KScTe2O8 [#15]
functional: DFT-r2SCAN
Te 5p electron count per atom (filled states): 1.3
centre of gravity of the occupied Te 5p states with respect to the top of the valence band: -5.34 eV
O 2p electron count per atom (filled states): 5.0
centre of gravity of the occupied O 2p states with respect to the top of the valence band: -2.26 eV

C16H12N2O4S [#2]
functional: r²SCAN+rVV10
volume: 9.6 A^3/atom

K2HgZrI6 [R3]
functional: r²SCAN+rVV10
average partial charge on potassium by Bader partitioning: 0.86 e
average partial charge on mercury by Bader partitioning: -0.04 e
average partial charge on zirconium by Bader partitioning: 2.04 e
average partial charge on iodine by Bader partitioning: -0.62 e

MgTiPtZn [F-43m]
functional: DFT-r2SCAN
nearest-neighbour Mg–Zn distance: 2.70 Å
nearest-neighbour Ti–Pt distance: 2.70 Å